Computed values

formula & case & theory & remark & IR intensity loss per cell (equivalent single line of the same peak height) [km/mol] \\
\hline
α-cristobalite SiO$_{2}$(101) surface with 4.9 single silanol groups per nm² & loss peak (mostly the O-H stretch of OH bonded to Si) in the infrared difference spectrum (after less before, reacting groups only, field normal to the surface, 20 cm-1 line width) of the step Si-O-H* + HfCl4 → Si-O-HfCl3* + HCl (earlier: SiCl4 binds at O-H and loses Cl as HCl, then H2O replaces the grafted group's Cl with OH, releasing HCl (three times)), 1.6 nm² cell & r2SCAN+rVV10 & not checked against measurements; the product may have lower forms & 43 \\